Calculated properties

(101) triclinic K4O4Pb surface in P-1 by r2SCAN -> γ_surf 0.3 J m⁻²